Computed values

r2SCAN + SOC run on trigonal VFeAlC (vanadium iron aluminum carbide) (space group P-3m1, no. 164) finished: magnetic anisotropy constant K = -0.82 MJ/m³, MCA energy = -0.23 meV per magnetic atom
DFT-r2SCAN run on orthorhombic ZnSnO3 (zinc tin oxide) (space group Pnma, no. 62) finished: ratio of bulk to shear moduli (K/G) = 2.17, longitudinal elastic wave velocity (vl) = 6.68 km/s, speed of sound (transverse waves) = 3.57 km/s, vm = 3.99 km/s, characteristic Debye temperature Θ = 534 K, minimum lattice thermal conductivity κ_min = 1.6 W/mK
DFT-r2SCAN run on rhombohedral Mn4FeCo10Ge5 (manganese iron cobalt germanide) (space group R-3m, no. 166) finished: net spin moment = 1.30 Bohr magnetons per atom
r2SCAN+rVV10 shifted to the HSE06 gap run on Cs2Li2TeSe (space group P4mm) finished: zero-frequency electronic refractive index = 2.09, high-frequency dielectric constant = 4.36, refractive index at 589 nm = 2.19, long-wavelength birefringence = 0.010, refractive-index anisotropy at 589 nm = 0.018, constringence = 14
DFT-r2SCAN run on monoclinic intermetallic Rh5CuIn6 (space group P2/m, no. 10) finished: Vzz(Cu) = 2.95 ×10²¹ V/m², EFG asymmetry parameter η at the Cu site = 0.62, magnitude of e²qQ/h at the Cu site = 15.7 MHz, highest Cu NQR frequency = 8.34 MHz
r2SCAN+U+rVV10 run on TlIn2TiI6 (space group P1) finished: shortest Ti–I distance = 2.81 Å, shortest Tl–I distance = 3.34 Å, shortest In–I distance = 3.41 Å
DFT-r2SCAN run on tetragonal La2PdPt4Si3 (lanthanum palladium platinum silicide) (space group P-4m2, no. 115) finished: bare intraband plasma frequency ħω_p = 4.23 eV, lowest of the three principal unscreened plasma energies = 2.61 eV, first (lowest) plasmon energy = 14.73 eV, solar absorptance of an opaque sample = 44 %, T_vis of a 10 nm film = 30 %, hyperbolic spectral bandwidth Δ(ħω) = 0.00 eV
DFT-r2SCAN run on Ta2Co21B6 (space group Fm-3m) finished: volume = 9.8 A^3/atom
r2SCAN+rVV10 run on orthorhombic intermetallic La2YBi3 (space group Immm, no. 71) finished: stiffness coefficient c11 = 96.3 GPa, stiffness coefficient c12 = 15.3 GPa, stiffness coefficient c13 = 54.2 GPa, stiffness coefficient c22 = 134 GPa, stiffness coefficient c23 = 15.5 GPa, stiffness coefficient c33 = 95.4 GPa
DFT-r2SCAN run on YbAlO3 (space group Pnma) finished: volume = 10.0 A^3/atom
r2SCAN shifted to the HSE06 gap run on Rb3LaV2O8 (space group P21/m) finished: index of refraction for b-polarized light (589 nm) = 1.88, n(589 nm) at 17° from the a axis = 1.88, 589 nm refractive index for polarization 16° off the c-axis = 1.90
DFT-r2SCAN run on tetragonal intermetallic NiPt4Au (space group P4/mmm, no. 123) finished: average Bader charge of Ni = 0.50 e, average Bader charge of Pt = -0.14 e, average Bader charge of Au = 0.04 e